Simulation summary

* orthorhombic Ca<sub>5</sub>Rh<sub>2</sub>Ag<sub>2</sub> intermetallic (space group Cmce, no. 64): r2SCAN meta-GGA reflectivity for light of wavelength 450 nm 51 %, reflectivity for light of wavelength 550 nm 51 %, reflectivity for light of wavelength 633 nm 55 %, reflectivity for light of wavelength 650 nm 55 %
* Ca2LaRh (space group Pnma): r2SCAN meta-GGA reflectivity for light of wavelength 450 nm 48 %, reflectivity for light of wavelength 550 nm 52 %, reflectivity for light of wavelength 633 nm 57 %, reflectivity for light of wavelength 650 nm 57 %
* tetragonal strontium rhodium platinum silicide SrRhPtSi<sub>2</sub> (space group I-4m2, no. 119): r2SCAN meta-GGA reflectivity for light of wavelength 450 nm 38 %, reflectivity for light of wavelength 550 nm 41 %, reflectivity for light of wavelength 633 nm 53 %, reflectivity for light of wavelength 650 nm 56 %
* hexagonal potassium vanadium antimonide KV<sub>3</sub>Sb<sub>5</sub> (space group P6/mmm, no. 191): r2SCAN+rVV10 reflectivity for light of wavelength 450 nm 40 %, reflectivity for light of wavelength 550 nm 40 %, reflectivity for light of wavelength 633 nm 43 %, reflectivity for light of wavelength 650 nm 43 %